First-principles data

Ga<sub>5</sub>AlN<sub>6</sub> [#156], under biaxial strain of +2.4% in the (0001) plane, other dimensions fixed
functional: HSE06@PBE
calculated band gap: 3.1 eV

AlB<sub>7</sub>As<sub>8</sub> [#42]
functional: r2SCAN+rVV10
remark: doubtful
hole mass (harmonic mean over directions): 0.430 m_e

CrFe2Al [Fm-3m]
functional: DFT (PBE)
remark: doubtful
density of states within about 0.4 eV of the Fermi level: 0.938 states/eV per atom

zinc blende AlP [#216]
functional: GW (G₀W₀@PBE)
calculated smallest direct gap: 4.129 eV
measured: smallest direct gap = 3.62 eV (zincblende, 300 K, excitonic gap, photoluminescence)

GaBAs<sub>2</sub> [#160]
functional: PET-OMAD-S (machine-learned potential)
volume: 18 Å³ per atom

ordered Ge<sub>0.875</sub>Si<sub>0.125</sub>C [#156], (0001)-plane biaxial strain: +0.8%
functional: rev-vdW-DF2
lattice constant a: 3.013 Å
lattice constant c: 26.62 Å
density: 5.018 g/cm³
mean distance to the nearest neighbour: 1.898 Å
shortest distance from Si to its first shell of neighbours: 1.844 Å
longest distance from Si to its first shell of neighbours: 1.909 Å

HfVCSi [#160], under an applied pressure of 10 GPa
functional: DFT (PBEsol)
net moment: 0.1 μB per atom

BaAl2ZrO6 [P21/m], at 6 GPa
functional: DFT-LDA
remark: doubtful
hole mass (harmonic mean over directions): 1.331 m_e

ScAlN2 [Pna21], -2.25% biaxial strain in the (100) plane
functional: r2SCAN meta-GGA
hole mass (harmonic mean over directions): 1.095 m_e
energy relative to the unstrained cell: 7.628 meV/atom
mean in-plane stress, positive in tension: -4.418 GPa

PtRu<sub>3</sub> [#166]
functional: WC
density of states within about 0.2 eV of the Fermi level: 1.000 states/eV per atom
mean Fermi velocity: 5.177 10⁵ m/s

CsH<sub>2</sub>SbO<sub>4</sub> [#4]
functional: DFT (PBE)
static permittivity: 7

B3Sb2As [Imm2], -1.5% biaxial strain in the (001) plane
functional: MACE-MPA-0 (machine-learned potential)
energy relative to the unstrained cell: 3.705 meV/atom
mean in-plane stress, positive in tension: -2.352 GPa

HfSi<sub>3</sub>C<sub>4</sub> [#156], under an applied pressure of 6 GPa
functional: DFT (PBE)
hole mass (harmonic mean over directions): 0.380 m_e

KBiO2 [R-3m]
functional: mBJ
hole mass (harmonic mean over directions): 2.610 m_e

BeZn<sub>3</sub>S<sub>3</sub>Se [#160]
functional: DFT (PBE)
calculated band gap: 1.9 eV

ordered In<sub>0.75</sub>Ga<sub>0.25</sub>Te [#97], under biaxial strain of +4.5% in the (001) plane, other dimensions fixed
functional: DFT (PBEsol)
hole mass (harmonic mean over directions): 0.453 m_e